* B3PAsSb in Imm2, external pressure of 9 GPa: PET-MAD-S 1.6 (machine-learned potential) mean atomic volume 13.5 Å³/atom
* CuCd2AlS4 in I-4, in the CuHg2AlS4 lattice: HSE (remark: without LO-TO splitting) highest optical phonon frequency at Γ 432 cm⁻¹